crystal  symmetry  system  method  remark  result  lab value
polar orthorhombic zirconium(IV) oxide  -  Ag substitutional on Zr (Ag_Zr)  r2SCAN with HSE06 band edges  less sure for a partly filled d or f shell; the host's gap may be too narrow  (0/+1) defect level above the top of the valence band 0.78 eV; (0/+1) defect level below the bottom of the conduction band 4.72 eV; (−1/0) defect level above the top of the valence band 1.30 eV; (−1/0) defect level below the bottom of the conduction band 4.20 eV; (−2/−1) defect level above the top of the valence band 2.02 eV; (−2/−1) defect level below the bottom of the conduction band 3.48 eV  -
MgAl2O4 spinel  Fd-3m  interstitial As  r2SCAN with HSE06 band edges  a lower state may be missing; a charge may not be stable; the host's gap may be too narrow  (+1/+2) defect level above the top of the valence band 3.95 eV; (+1/+2) defect level below the bottom of the conduction band 3.23 eV; (0/+1) defect level above the top of the valence band 4.04 eV; (0/+1) defect level below the bottom of the conduction band 3.15 eV  -
trigonal lithium metaniobate  -  Cu substitutional on Li (Cu_Li)  HSE06  less sure for a partly filled d or f shell; the host's gap is unsure; this method missed its lab check  (+1/+2) defect level above the top of the valence band 1.55 eV; (+1/+2) defect level below the bottom of the conduction band 3.68 eV; (0/+1) defect level above the top of the valence band 3.20 eV; (0/+1) defect level below the bottom of the conduction band 2.03 eV  -
ordered Sc0.125Al0.875N  Cm  Cr substitutional on Al (Cr_Al), an ordered alloy, on the 2a site with 4 N neighbours at a mean 1.91 Å  r2SCAN with HSE06 band edges  less sure for a partly filled d or f shell; the host's gap may be too narrow; this method missed its lab check  (−2/−1) defect level above the top of the valence band 4.72 eV; (−2/−1) defect level below the bottom of the conduction band 0.63 eV  -
β-Si3N4  P63/m  Bi on Si's site, net spin 1 μB at charge -2 and 0 μB at charge -3  DD-r2SCAN  it has rearranged away from the named sites  (−3/−2) defect level above the top of the valence band 5.82 eV; (−3/−2) defect level below the bottom of the conduction band 1.13 eV  -
hexagonal cadmium(II) selenide  -  Cr substitutional on Cd (Cr_Cd)  r2SCAN+rVV10 with HSE06 band edges  spin-orbit coupling matters here, and is left out; less sure for a partly filled d or f shell; a charge may not be stable; this method missed its lab check  (+1/+2) defect level above the top of the valence band 0.09 eV; (+1/+2) defect level below the bottom of the conduction band 1.49 eV  CdSe (phase not stated): defect level below the conduction band = 1.25 eV (for Cr, 80 K, deep donor, ionization of Cr2+), defect level below the conduction band = 1.25 eV (for Cr, 80 K, deep donor, Cr2+(d4) ionisation)
trigonal Te  P3121  interstitial Li  DD-RSH-CAM + a hydrogenic model with r2SCAN's band mass  an unsure finite-size correction; a lower state may be missing; spin-orbit coupling matters here, and is left out; this method missed its lab check  (0/+1) defect level above the top of the valence band 0.44 eV; (0/+1) defect level below the bottom of the conduction band 0.00 eV  -
3C-gallium monophosphide  -  Ga vacancy (V_Ga), in its lowest form at each charge  HSE06  not checked against measurements  (−2/−1) defect level above the top of the valence band 0.84 eV; pressure coefficient of the energy separation from the VBM up to the (-1/-2) level -14 meV/GPa; rate of change with pressure of EC − ET for the (-1/-2) level -6 meV/GPa  -
θ-aluminum(III) oxide  C2/m  Mg-H pair (Mg_Al–H_i), in its lowest form at each charge  HSEsol  not checked against measurements  (0/+1) defect level above the top of the valence band 0.10 eV; pressure coefficient of the energy separation from the VBM up to the (+1/0) level -7 meV/GPa; rate of change with pressure of EC − ET for the (+1/0) level 52 meV/GPa  -
c-boron monophosphide  -  Fe interstitial (Fe_i)  HSE06  a lower state may be missing; less sure for a partly filled d or f shell; this method missed its lab check  (0/+1) defect level above the top of the valence band 0.61 eV; (0/+1) defect level below the bottom of the conduction band 1.35 eV  -
B-ditantalum pentoxide  C2/c  As interstitial (As_i)  G₀W₀@r2SCAN + r2SCAN relaxation energies  a lower state may be missing; an unsure finite-size correction; the host's gap is unsure; not converged with the cell's size; not checked against measurements  (+3/+5) defect level above the top of the valence band 2.71 eV  -
wurtzite zinc monoxide  P63mc  Cu-vacancy pair (Cu_Zn–V_O), in its lowest form at each charge  DD-r2SCAN  not checked against measurements  (−1/+1) defect level above the top of the valence band 2.33 eV; pressure coefficient of the energy separation from the VBM up to the (+1/-1) level -68 meV/GPa; rate of change with pressure of EC − ET for the (+1/-1) level 83 meV/GPa  -
cubic yttrium sesquioxide  -  Mo interstitial (Mo_i)  r2SCAN with HSE06 band edges  a lower state may be missing; less sure for a partly filled d or f shell; an unsure finite-size correction; the host's gap may be too narrow  (+5/+6) defect level above the top of the valence band 0.91 eV; (+5/+6) defect level below the bottom of the conduction band 4.75 eV  -
cuprite red copper oxide  -  Al substitutional on Cu (Al_Cu)  G₀W₀@r2SCAN + r2SCAN relaxation energies  spin-orbit coupling matters here, and is left out; not converged with the cell's size; not checked against measurements  (+1/+2) defect level above the top of the valence band 0.11 eV; (0/+1) defect level above the top of the valence band 0.99 eV  -
c-boron nitride  -  Zn-for-B substitution, most stable configuration of each charge state  HSE06  not checked against measurements  (0/+1) defect level above the top of the valence band 0.08 eV; pressure coefficient of the energy separation from the VBM up to the (+1/0) level 0 meV/GPa; rate of change with pressure of EC − ET for the (+1/0) level 3 meV/GPa  -
N on O's site in amorphous In-Ga oxide (In:Ga = 2:1)  -  at an O site originally bonded to In at 2.14 Å, In at 2.16 Å, In at 2.20 Å, In at 2.38 Å  HSE06  a learned potential made the glass; not checked against measurements, and a related check on crystals missed; one site in one model  (−1/+1) defect level above the top of the valence band 1.84 eV  -
elemental silicon-I  -  Li interstitial (Li_i)  DD-RSH-CAM + a hydrogenic model with r2SCAN's band mass  a lower state may be missing; this method missed its lab check  (0/+1) defect level above the top of the valence band 1.06 eV; (0/+1) defect level below the bottom of the conduction band 0.03 eV  Si (Fd-3m): defect level below the conduction band = 0.034 eV (for Li, donor, interstitial), defect level below the conduction band = 0.03 eV (single crystal, for Li, donor, interstitial)
Al7BN8  Cm  H substitutional on N (H_N), an ordered alloy, on the 2a site with 1 B + 3 Al neighbours at a mean 1.83 Å  G₀W₀@r2SCAN + r2SCAN relaxation energies  the carriers may be the host's own; a charge may not be stable; the host's gap may be too narrow; not converged with the cell's size; not checked against measurements  (−1/0) defect level above the top of the valence band 5.09 eV  -
extra copper atom in porous organosilicate glass (SiCOH) with a 2:3 methyl-to-Si ratio  -  mean over cells' lowest sites  PBEsol on r2SCAN geometries  not checked against measurements; the glass is a bond-switching model; inside a band  (+1/+2) defect level above the top of the valence band -0.59 eV  -
3C-SiC  F-43m  Ti on C's site  r2SCAN with HSE06 band edges  less sure for a partly filled d or f shell; a lower state may be missing; this method missed its lab check  (+1/+2) defect level above the top of the valence band 1.78 eV; (+1/+2) defect level below the bottom of the conduction band 0.45 eV; (0/+1) defect level above the top of the valence band 2.06 eV; (0/+1) defect level below the bottom of the conduction band 0.16 eV  SiC (4H, P63mc): defect level below the conduction band = 0.16 eV (for Ti, donor)
additional strontium atom in the amorphous Si3N4 matrix  -  mean over cells' lowest sites  r2SCAN  not checked against measurements; a learned potential made the glass; the guest binds to a flaw of the glass in some cells; a charge between them is left out, as it didn't stay on the guest  (0/+2) defect level above the top of the valence band 1.42 eV  -
vanadium on Mo's site in free-standing monolayer 2H-MoS2  -  -  rev-vdW-DF2  such values missed their lab check  (−1/0) defect level above the top of the valence band 0.54 eV; (−1/0) defect level below the bottom of the conduction band 1.19 eV; (0/-1) charge transition level relative to the vacuum level -5.62 eV  -
P substitutional at the S site of freestanding single-layer 1T-SnS2  -  -  r2SCAN+rVV10 + SOC  such values missed their lab check  (+1/+2) defect level above the top of the valence band -0.33 eV; (+1/+2) defect level below the bottom of the conduction band 2.29 eV; (+2/+1) charge transition level relative to the vacuum level -7.44 eV; (−1/+1) defect level above the top of the valence band 0.91 eV; (−1/+1) defect level below the bottom of the conduction band 1.04 eV; (+1/-1) charge transition level relative to the vacuum level -6.20 eV  -
a vacancy of Sn in free-standing monolayer SnSe (puckered)  -  -  dielectric-dependent range-separated hybrid r2SCAN  a shallow level, mostly set by the cell's size; depends on the cell's size; one charge is never the lowest in HSE06 (negative U); such values missed their lab check  (−2/−1) defect level above the top of the valence band 0.83 eV; (−2/−1) defect level below the bottom of the conduction band 1.36 eV; (-1/-2) charge transition level relative to the vacuum level -4.26 eV  -
beta-Ga2O3  C2/m  Li on Ga's site next to interstitial H, in its lowest form at each charge  r2SCAN  not checked against measurements  (−1/0) defect level above the top of the valence band 0.59 eV; pressure coefficient of the energy separation from the VBM up to the (0/-1) level -5 meV/GPa; rate of change with pressure of EC − ET for the (0/-1) level 50 meV/GPa  -
rhombohedral barium metatitanate  -  C substitutional on O (C_O)  r2SCAN with HSE06 band edges  an unsure finite-size correction; the host's gap is unsure  (+4/+6) defect level above the top of the valence band 2.29 eV; (+4/+6) defect level below the bottom of the conduction band 1.67 eV  -
one excess Cd atom in methyl-terminated silicate glass (SiCOH) having 2 methyl groups per 3 Si atoms  -  mean over cells' lowest sites  r2SCAN+rVV10 on r2SCAN geometries  not checked against measurements; the glass is a bond-switching model  (+1/+2) defect level above the top of the valence band 1.73 eV; (0/+1) defect level above the top of the valence band 2.17 eV  -
C-for-S substitution in suspended single-layer GeS with puckered (phosphorene-like) structure  -  -  dielectric-dependent range-separated hybrid r2SCAN  such values missed their lab check  (0/+1) defect level above the top of the valence band 0.47 eV; (0/+1) defect level below the bottom of the conduction band 2.99 eV; (+1/0) charge transition level relative to the vacuum level -5.67 eV; (−1/0) defect level above the top of the valence band 2.00 eV; (−1/0) defect level below the bottom of the conduction band 1.46 eV; (0/-1) charge transition level relative to the vacuum level -4.14 eV  -
indium gallium zinc oxide  P2/m  W-vacancy pair (W_In–V_Zn), with its cations ordered, in its lowest form at each charge  DD-r2SCAN  not checked against measurements  (+1/+2) defect level above the top of the valence band 1.03 eV; pressure coefficient of the energy separation from the VBM up to the (+2/+1) level -24 meV/GPa; rate of change with pressure of EC − ET for the (+2/+1) level 47 meV/GPa  -
carbon  Fd-3m  substitutional Y (Y_C)  G₀W₀@r2SCAN + r2SCAN relaxation energies  a charge may not be stable; not converged with the cell's size; an unsure finite-size correction; less sure for a partly filled d or f shell; the host's gap may be too narrow; a doubtful quasiparticle; not checked against measurements  (+1/+2) defect level above the top of the valence band 0.49 eV  -
tetraboron carbide  Cm  Cl substitutional on C (Cl_C), on the 2a site with 4 B neighbours at a mean 1.56 Å  G₀W₀@r2SCAN + r2SCAN relaxation energies  an unsure finite-size correction; the host's gap may be too narrow; not converged with the cell's size; not checked against measurements  (+2/+3) defect level above the top of the valence band 0.64 eV  -
substitutional Mn on the Mo site next to Te vacancy in freestanding 2H-MoTe2 monolayer  -  -  r2SCAN+rVV10  such values missed their lab check  (0/+1) defect level above the top of the valence band 0.11 eV; (0/+1) defect level below the bottom of the conduction band 1.06 eV; (+1/0) charge transition level relative to the vacuum level -4.97 eV; (−1/0) defect level above the top of the valence band 0.59 eV; (−1/0) defect level below the bottom of the conduction band 0.59 eV; (0/-1) charge transition level relative to the vacuum level -4.49 eV  -